{"compound": "Ir5Pt", "space_group": "Cmmm", "method": "SevenNet-l3i5 (machine-learned potential)", "remark": "without LO-TO splitting", "highest zone-center phonon [cm⁻¹]": 183}
{"compound": "Sc₄Ir₃Pd", "space_group": "Cmmm", "method": "PET-OMat-S (machine-learned potential)", "remark": "without LO-TO splitting", "highest zone-center phonon [cm⁻¹]": 321}
{"compound": "InGaMgS₄", "space_group": "R3m", "method": "DFT-PBEsol", "remark": "without LO-TO splitting", "highest zone-center phonon [cm⁻¹]": 385}
{"compound": "W₄Al₃", "space_group": "I4/mmm", "method": "PET-OMAD-S (machine-learned potential)", "remark": "without LO-TO splitting", "highest zone-center phonon [cm⁻¹]": 364}
{"compound": "Ba2SbTaO6", "space_group": "R-3", "system": "at 6 GPa", "method": "DFT (r2SCAN)", "remark": "without LO-TO splitting", "highest zone-center phonon [cm⁻¹]": 798}
{"compound": "Hf₂ZnAl", "space_group": "Pmmm", "method": "GAM", "remark": "without LO-TO splitting", "highest zone-center phonon [cm⁻¹]": 322}
{"compound": "Ag₂P₂O₇", "space_group": "C2/m", "method": "MACE-MPA-0 (machine-learned potential)", "remark": "without LO-TO splitting", "highest zone-center phonon [cm⁻¹]": 987}
{"compound": "GdIn₄", "space_group": "P2₁/m", "method": "DFT-PBEsol", "remark": "without LO-TO splitting", "highest zone-center phonon [cm⁻¹]": 140}
{"compound": "AgCo₄Ni₃", "space_group": "C2/m", "method": "SevenNet-l3i5 (machine-learned potential)", "remark": "without LO-TO splitting", "highest zone-center phonon [cm⁻¹]": 327}
{"compound": "CuFePb", "space_group": "P4/nmm", "method": "PET-OMat-S (machine-learned potential)", "remark": "without LO-TO splitting", "highest zone-center phonon [cm⁻¹]": 206}
{"compound": "CaZnO₂", "space_group": "Pmmn", "method": "DFT-PBEsol", "remark": "without LO-TO splitting", "highest zone-center phonon [cm⁻¹]": 502}
{"compound": "Na2ZnTiTe4", "space_group": "I-4", "method": "PET-OMat-S (machine-learned potential)", "remark": "without LO-TO splitting", "highest zone-center phonon [cm⁻¹]": 272}